DFT results

compound & symmetry & theory & remark & highest Γ-point phonon frequency [1/cm] \\
\hline
orthorhombic tetrapotassium hexaniobate (K$_{4}$Nb$_{6}$O$_{17}$) & Pna2$_{1}$, No. 33 & r²SCAN, harmonic & without LO-TO splitting & 918 \\